{"compound": "InGaZnO4 in a low-density amorphous state at 5.53 g/cm³", "system": "O atom (bonded to 2 In and 1 Zn at 1.96 to 2.07 Å), pristine, quenched model 8", "method": "HSE06 on r²SCAN geometries", "remark": "such values missed their lab check; a learned potential made the glass", "quadrupole coupling C_Q of ¹⁷O [MHz]": 5.36}